DFT results

crystal & symmetry & theory & a-axis length [Å] & b lattice parameter [Å] & c-axis lattice parameter [Å] \\
\hline
Sr2InAl7 & C222 & r2SCAN meta-GGA & 6.357 & 11.24 & 6.441 \\